Calculations on PtRu$_{3}$ [Pmma, orthorhombic] with r2SCAN meta-GGA yield a D$_{calc}$ of 14.84 g/cm^3, a decomposition energy (negative if stable) of 48 meV per atom, an atomization energy per atom of 6.11 eV/atom and a D(E$_{F}$) of 0.96 per eV per atom. With RPBE, we obtain for the (110) surface of Zn$_{6}$Cu$_{2}$Ni$_{5}$ [I-43m, cubic] (remark: relaxed again to a volume 8% larger than its try's) a ΔE_H (RPBE) of -0.39 eV, a RPBE adsorption energy of OH of -0.18 eV and a RPBE adsorption energy of H relative to that of OH of -0.21 eV. Calculations on CaHgSn$_{2}$S$_{6}$O$_{24}$ [R3, rhombohedral] with r²SCANh yield a calculated smallest direct gap of 4.40 eV and a D$_{calc}$ of 3.50 g/cm^3. Calculations on LiZnAlSb2 [P-4m2] with HSE06 hybrid DFT yield a magnetic moment per atom of 0.00 μ_B/atom.